First-principles data

As1 B2 Bi3 In2 (C2) by r²SCAN => mean distance from the In site to its 4 nearest neighbours 2.846 Å
La2Pt2SbAs (C2/m) by r²SCAN (remark: doubtful: the cell and its end members may not have kept one structure) => energy of mixing from LaPtAs and LaPtSb in the P63/mmc structure 7.793 meV/atom
CoBiTe (Pmn21) by LDA => energy of formation -0.1 eV/atom
Ge1 Hf2 S4 Se2 (Cm), uniaxially strained by -1.5% along [010] by rVV10 (remark: without LO-TO splitting) => top optical phonon 343 cm-1
Ag1 Fe1 I4 (I-4) by MACE-MPA-0 (machine-learned potential) (remark: not the ground state) => energy of formation -0.4 eV/atom
C2 In4 S1 Se1 (I-4) by GGA-PBEsol => energy of formation 0.2 eV/atom
F1 H2 Na3 (Immm), at a pressure of 1.5 GPa by HSE => calculated smallest direct gap 6.350 eV
Sn2 Ti1 (I4/mmm) by r²SCAN => resistivity times mean free path, ρλ (in the basal plane) 9.099 10⁻¹⁶ Ω m², resistivity times mean free path, ρλ (along c) 9.751 10⁻¹⁶ Ω m²